When a titanium dopant on a scandium site (4-fold site) in Sc₂I₃ (space group C2/m) (dopant: Ti, 8.33%) is calculated with r²SCANh, the total spin magnetic moment of the cell is 1 μ_B and the maximum local spin moment is 1.273 μ_B.
When the (010) surface of NaO2Br (space group P21/c) (17.0 Å film) is calculated with PBEsol, the calculated lowest direct bandgap is 1.821 eV.
When the (10-10) surface of δ-Pd2Al3 (space group P-3m1) (7.3 Å film) is calculated with r2SCAN, the mean nearest-neighbour distance is 2.485 Å, the film thickness t from the outermost nuclear positions is 5.881 Å and the shortest interatomic distance is 2.438 Å.
When Pb₃SSe₂(1 0 0) surface (space group P2₁/m) (14.8 Å thick film) is calculated with optPBE-vdW, the calculated lowest direct bandgap is 0.817 eV.
We ran PBEsol+D3(BJ) on Ag₃KTe₂(1 1 0) surface (space group C2/m) (8.6 Å thick film) and found that its ionization potential (IP) is 3.99 eV.
We ran HSE12s on Sn₃Co₂Y₃ (space group C2/m) and found that its D(E) averaged from about 0.2 eV below to about 0.2 eV above EF is 0.445 states/eV per atom.
When Ni₄Co₃V(1 0 0) surface (space group I4/mmm) (6.9 Å thick film) is calculated with PBEsol (remark: doubtful), the work function is 4.79 eV.
We ran PBEsol on Mo₂W₃Ta₂(10-11) surface (space group R-3m) (11.4 Å thick film) and found that its D(E) averaged from about 0.2 eV below to about 0.2 eV above EF is 0.728 states/eV per atom.